Calculated properties

With rev-vdW-DF2, we obtain for the surface reaction CH3CH_ads → CH2CH_ads + H_ads on single-crystal Co(0001) (remark: not checked against measurements) a Δ_rE for separately adsorbed species of -0.13 eV.

With r2SCAN+rVV10//rev-vdW-DF2, we obtain for Ti5Si4 (P41212) (remark: not checked against measurements) a G_f at 200 °C (harmonic phonon calculation) of -0.828 eV per atom, a G_f at 300 °C (harmonic phonon calculation) of -0.824 eV per atom and a G_f at 400 °C (harmonic phonon calculation) of -0.819 eV per atom.